Compound & Symmetry & System & Method & Remark & Result \\
\hline
2H-MoSe$_{2}$ & P6$_{3}$/mmc & iron dopant on a molybdenum site & r2SCAN+rVV10 with HSE06 band edges & this method missed its lab check on levels & 0–0 transition energy for hole capture starting from charge state -1 0.83 eV \\
ordered Ga$_{0.5}$Al$_{0.5}$Sb & P-4m2 & carbon interstitial, an ordered alloy & r2SCAN+rVV10 with HSE06 band edges & a lower state may be missing; a charge may not be stable & 0–0 transition energy for hole capture starting from charge state -1 0.90 eV \\
ordered In$_{0.5}$Al$_{0.5}$P & P-4m2 & platinum interstitial & DD-RSH-CAM & a lower state may be missing; this method missed its lab check on levels & zero-phonon line (ZPL) for electron capture at q = +1 1.84 eV; reorganisation energy λ for electron capture by a centre of charge +1 0.39 eV; average phonon energy for electron capture in charge state +1 25 meV; Huang–Rhys factor (lower bound) for electron capture in the +1 charge state 15.5; classical energy barrier to non-radiative electron capture by the defect in charge state +1 1.35 eV; emission peak energy for radiative electron capture in charge state +1 1.45 eV \\
ordered AlSb$_{0.125}$As$_{0.875}$ & F-43m & iron dopant on an aluminum site, an ordered alloy, on the 16e site with 3 As + 1 Sb neighbours at a mean 2.49 Å & DD-RSH-CAM & this method missed its lab check on levels & zero-phonon line (ZPL) for electron capture at q = 0 1.02 eV; reorganisation energy λ for electron capture by a centre of charge 0 0.10 eV; emission peak energy for radiative electron capture in charge state 0 0.92 eV; 300 K emission peak width (FWHM) for capture of a CBM electron by the 0 charge state 0.17 eV \\
cubic La$_{2}$O$_{3}$ & - & silver dopant on a lanthanum site, on the 24d site with 6 O neighbours at a mean 2.45 Å & HSE & a charge may not be stable & zero-phonon line (ZPL) for electron capture at q = -1 3.28 eV; reorganisation energy λ for electron capture by a centre of charge -1 1.41 eV; average phonon energy for electron capture in charge state -1 50 meV; Huang–Rhys factor (lower bound) for electron capture in the -1 charge state 28.4; classical energy barrier to non-radiative electron capture by the defect in charge state -1 0.62 eV; emission peak energy for radiative electron capture in charge state -1 1.87 eV \\
Si$_{2}$CN$_{4}$ & Aea2 & sodium dopant on a silicon site & DD-RSH-CAM & - & zero-phonon line (ZPL) for electron capture at q = -2 3.84 eV; reorganisation energy λ for electron capture by a centre of charge -2 1.22 eV; average phonon energy for electron capture in charge state -2 106 meV; Huang–Rhys factor (lower bound) for electron capture in the -2 charge state 11.5; classical energy barrier to non-radiative electron capture by the defect in charge state -2 1.40 eV; emission peak energy for radiative electron capture in charge state -2 2.62 eV \\
WO3 & P21/c & interstitial Pd & r2SCAN with HSE06 band edges & a lower state may be missing; a charge may not be stable & 0–0 transition energy for hole capture starting from charge state +3 1.73 eV; reorganisation energy λ for hole capture by a centre of charge +3 1.33 eV; avg. phonon energy (h⁺ capture at q = +3) 46 meV; classical barrier height E$_{b}$ for nonradiative h⁺ capture at q = +3 0.03 eV \\
ordered Ga$_{0.75}$Al$_{0.25}$P & P-43m & chromium dopant on an aluminum site, an ordered alloy & HSE & this method missed its lab check on levels & zero-phonon line (ZPL) for electron capture at q = 0 1.15 eV; reorganisation energy λ for electron capture by a centre of charge 0 0.20 eV; average phonon energy for electron capture in charge state 0 33 meV; Huang–Rhys factor (lower bound) for electron capture in the 0 charge state 6.0; classical energy barrier to non-radiative electron capture by the defect in charge state 0 1.13 eV; emission peak energy for radiative electron capture in charge state 0 0.95 eV \\
ordered GeSe$_{0.25}$S$_{0.75}$ & P-1 & nitrogen dopant on a sulfur site, an ordered alloy, on the 2i site with 3 Ge neighbours at a mean 2.44 Å & HSE & may be too deep; a lower state may be missing; not checked against measurements & zero-phonon line (ZPL) for electron capture at q = 0 1.48 eV; reorganisation energy λ for electron capture by a centre of charge 0 0.39 eV; average phonon energy for electron capture in charge state 0 37 meV; Huang–Rhys factor (lower bound) for electron capture in the 0 charge state 10.6; classical energy barrier to non-radiative electron capture by the defect in charge state 0 0.75 eV; emission peak energy for radiative electron capture in charge state 0 1.09 eV \\
ordered Ga$_{0.25}$Al$_{0.75}$P & P-43m & boron dopant on a phosphorus site, an ordered alloy & HSE & - & zero-phonon line (ZPL) for electron capture at q = -1 1.11 eV; reorganisation energy λ for electron capture by a centre of charge -1 0.36 eV; average phonon energy for electron capture in charge state -1 47 meV; Huang–Rhys factor (lower bound) for electron capture in the -1 charge state 7.6; classical energy barrier to non-radiative electron capture by the defect in charge state -1 0.40 eV; emission peak energy for radiative electron capture in charge state -1 0.76 eV \\
cubic Sc$_{2}$O$_{3}$ & Ia-3 & rhenium dopant on a scandium site, on the 8a site with 6 O neighbours at a mean 2.12 Å & HSE & - & zero-phonon line (ZPL) for electron capture at q = +2 3.43 eV; reorganisation energy λ for electron capture by a centre of charge +2 1.01 eV; average phonon energy for electron capture in charge state +2 85 meV; Huang–Rhys factor (lower bound) for electron capture in the +2 charge state 11.9; classical energy barrier to non-radiative electron capture by the defect in charge state +2 1.46 eV; emission peak energy for radiative electron capture in charge state +2 2.43 eV \\
Dy2O3 & Ia-3 & Pd on Dy's site, on the 8a site with 6 O neighbours at a mean 2.28 Å & HSE & - & zero-phonon line (ZPL) for electron capture at q = 0 2.88 eV; reorganisation energy λ for electron capture by a centre of charge 0 1.42 eV; average phonon energy for electron capture in charge state 0 62 meV; Huang–Rhys factor (lower bound) for electron capture in the 0 charge state 22.9; classical energy barrier to non-radiative electron capture by the defect in charge state 0 0.37 eV; emission peak energy for radiative electron capture in charge state 0 1.45 eV \\